First-principles data

crystal & symmetry & system & theory & theoretical electronic band gap [eV] \\
\hline
half-Heusler SnAuMg & - & - & LDA (VWN) & 0.0 \\
BaTl2Te4 & P4/nbm & - & r2SCAN50 & 2.1 \\
Sn2SrSe3 & P-3m1 & - & DFT-HSE06 & 0.8 \\
Ga4Ti2Lu & I4/mmm & +1.2% strain applied along the [001] axis & DFT-HSE06 & 0.0 \\